First-principles data

According to r²SCAN, a Ga atom (with a share of the trapped electrons; neighbours O at 1.89, 1.91 and 1.98 Å; nearest metal Ga at 2.52 Å; 1.63 Å from the defect) at an O vacancy (charge 0; the missing O was bonded to 2 Ga and 1 Zn; nearest metals Ga at 1.5 Å, Ga at 1.6 Å, Zn at 2.7 Å, Ga at 3.0 Å and Ga at 3.5 Å) in amorphous multicomponent oxide with In, Ga and Zn cations in a mole ratio of 1:4:1 (remark: not checked against measurements; a learned potential made the glass; with the core hole its sign may differ) has an initial-state Ga 1s binding-energy shift (relative to its element's mean in the defect-free film) of 0.12 eV and an initial-state Ga 1s binding-energy shift (relative to the same atom without the defect) of 0.27 eV.

According to r²SCAN, a Ga atom (bonded to 4 O; to 5 O without the defect; 2.30 Å from the defect) at an O vacancy with one H 4.3 Å away (charge +1; as H on metal; the missing O was bonded to 1 In and 2 Ga; the metals nearest to the vacant site are Ga at 1.9 Å, In at 2.0 Å, Ga at 2.3 Å, In at 2.9 Å and Ga at 3.5 Å) in amorphous indium-gallium oxide (1:2 In:Ga) (remark: not checked against measurements; a learned potential made the glass; without the cell's charged background, about 0.2 eV higher per unit of positive charge; with the core hole its sign may differ) has an initial-state Ga 1s binding-energy shift (relative to its element's mean in the defect-free film) of 0.51 eV and an initial-state Ga 1s binding-energy shift (relative to the same atom without the defect) of 0.84 eV.